Computed values

formula & system & theory & remark & isotropic part of the ⁷⁷Se hyperfine interaction [MHz] & uniaxial hyperfine parameter (A∥ − A_iso)/2 of selenium-77 [MHz] \\
\hline
bixbyite In₂O₃ & Se(O) defect, charge +1, spin 1/2, about C1 symmetry, nucleus: Se with 1 O at 2.36 Å and 4 In at 2.42 to 2.90 Å, part of the defect and with the most spin & HSE06 & this charge is never the stable one; the isotropic part lacks core polarization; in a test radical the isotropic part was over 25% off the all-electron value & 388 & 224 \\